Calculated properties

| Formula | Space group | Case | Method | Remark | Result |
|---|---|---|---|---|---|
| (11-20)-oriented wurtsalt ZrZnN2 surface | - | 6.5 Å slab | DFT (LDA) | - | theoretical smallest direct gap 2.269 eV |
| Ti3VC2P2 | P3m1 | W substituting for V, 1 in 4 | BEEF-vdW | doubtful: it includes the strain energy of another functional's geometry | substitutional energy 0.49 eV |
| (10-10)-oriented Co3Ti2Si surface | No. 194 | 4.1 Å slab | DFT-r2SCAN | - | average distance from each atom to its closest neighbor 2.378 Å; z_max − z_min of the slab's atomic positions 2.997 Å; smallest interatomic separation 2.269 Å |
| Ge14Sb2Se19 | No. 1 | intermediate defect pair | r2SCAN+rVV10 | - | DOS within ~0.4 eV of E_F 0.320 states/eV per atom |
| (11-20)-oriented Zn3S2Se surface | No. 156 | 5.8 Å slab | TPSS | - | theoretical smallest direct gap 2.521 eV |
| In3Pd12W | No. 123 | neutral Pd vacancy (site 4 of 5), calculated in a cell of 32 atoms | DFT-HSE06 | - | DOS within ~0.4 eV of E_F 0.318 states/eV per atom |
| Ti3MgO6 | - | slab model of the (11-20) surface, about 8 Å thick, orientation given in the ordered crystal's axes, with selenium in place of the outermost oxygen | DFT-HSE06 | - | conduction band minimum below the vacuum level 4.68 eV |
| Al21Pt8 | No. 88 | - | optB88-vdW | - | DOS within ~0.4 eV of E_F 0.208 states/eV per atom |
| (11-20)-oriented AlInV4C2 surface | No. 187 | 7.3 Å slab | r2SCAN+D3(BJ)-ATM | - | DOS within ~0.2 eV of E_F 0.667 states/eV per atom |
| (100)-oriented Ag3LiCl4 surface | No. 121 | 14.5 Å slab | DFT-r2SCAN | - | conduction band minimum below the vacuum level 5.25 eV |
| Pd4Ag | Immm | (001) surface, 13.8 Å film | DFT-PBEsol | - | E_surf 2.02 J m⁻² |
| (001)-oriented TiGe surface | No. 63 | 16.5 Å slab | r2SCAN+SOC | doubtful: it includes the strain energy of another functional's geometry | E_surf 1.50 J m⁻² |
| Ba6Pt2Au | P-31m | neutral Au-on-Pt antisite, 27-atom cell | DFT-r2SCAN | - | DOS within ~0.4 eV of E_F 0.709 states/eV per atom |
| TiGa2 | I41/amd | (001) surface, 12.1 Å film | HSEsol | - | DOS within ~0.2 eV of E_F 0.290 states/eV per atom |
| Co2CaSiGe | No. 107 | neutral Ge vacancy, calculated in a cell of 25 atoms | DFT-HSE06 | - | DOS within ~0.4 eV of E_F 0.361 states/eV per atom |
| NiCoB | No. 43 | Ga on the Co site, 1 out of 8 | DFT-r2SCAN | - | substitutional energy 0.55 eV |
| BaSrOsRhO6 | R3 | - | OFR2 | - | DOS within ~0.4 eV of E_F 0.302 states/eV per atom; spin polarization around the Fermi energy 28.48 %; maximum local spin moment 1.664 μ_B; ΔE_mix vs. R-3 Sr2OsRhO6 and R-3 Ba2OsRhO6 8.905 meV atom⁻¹ |
| Bi2Sn4Cu5Au | No. 156 | neutral Sn vacancy (site 2 of 4), 36-atom supercell, referenced to the pure elements | MACE-MPA-0 (machine-learned potential) | - | defect formation enthalpy ΔH_f 1.02 eV |
| Hf6N2O | P-31m | neutral Hf vacancy, 27-atom cell, from the pure elements | SevenNet-l3i5 (machine-learned potential) | - | defect formation enthalpy ΔH_f 1.62 eV |
| TaOsSb | F-43m | (110) surface, 13.1 Å film | DFT-HSE06 | - | ionisation energy 4.38 eV |
| YCuBi2 | P4/nmm | (101) surface, 8.1 Å film | r2SCAN+SOC | doubtful: it includes the strain energy of another functional's geometry | E_surf 0.54 J m⁻² |
| ZrY2As3 | No. 139 | - | PET-OMat-S (machine-learned potential) | - | lowest optical phonon frequency at Γ (imaginary shown as negative) 78.69 cm-1 |
| Pd9VHf2 | No. 123 | - | HISS | - | DOS within ~0.4 eV of E_F 0.126 states/eV per atom; spin polarization around the Fermi energy 5.04 %; maximum local spin moment 2.002 μ_B |
| Ti3SiC | - | slab model of the (001) surface, ca. 12 Å thick, in the ordered crystal's own setting | DFT-PBEsol | - | a 3.127 Å; b-axis lattice constant 7.154 Å; average distance from each atom to its closest neighbor 2.172 Å; geometric thickness (center to center of the outermost atoms) 10.63 Å |